1. baddeleyite (zirconia), nearest-neighbor V_O–Si_Zr pair, charge -1, spin 1/2, on the O site with 3 Zr at a mean 2.09 Å, about C1 symmetry, nucleus: Zr with 7 O at 2.04 to 2.29 Å, 3.41 Å from the atom with the most spin: r²SCAN on HSE06 geometries (remark: the isotropic part is numerically unsure by about 3 MHz; the isotropic part lacks core polarization; in a test radical the isotropic part was over 25% off the all-electron value) ⁹¹Zr isotropic hyperfine coupling constant -8.34 MHz